* Hg2SiTe4 in I-42m: PBEsol Debye temperature from elastic wave velocities 141.7 K